crystal & system & functional & remark & Franck–Condon (vertical) transition level from charge 0 to +1, above E$_{v}$ of a-ZrO$_{2}$ [eV] & energy gained by relaxing the defect in charge state +1 from the geometry of charge state 0 [eV] & configuration coordinate displacement ΔQ for the +1/0 transition [amu^½ Å] \\
\hline
interstitial H near the interface of amorphous ZrO2 on amorphous SiO2 & 4.6 Å into the amorphous ZrO2 from interface 1, bonded to 1 O at charge +1, bonded to 3 Zr at charge -1 & HSE06 & one site in one model; one charge is only metastable; the glass itself may hold the carrier; the H stays a proton, with its electrons on the stack's own atoms; this method missed its lab check; includes rebonding & 3.65 & 1.67 & 7.2 \\